Calculated properties

| crystal | space group | system | method | smallest bond length r(N–Al) at the defect centre [Å] | net μ$_{spin}$ [μ_B] |
|---|---|---|---|---|---|
| wurtzite aluminium nitride | P6$_{3}$mc, no. 186 | N$_{\mathrm{i}}$-Ga$_{\mathrm{Al}}$, charge -3, C1 but nearly Cs symmetry | r²SCAN | 1.786 | 0 |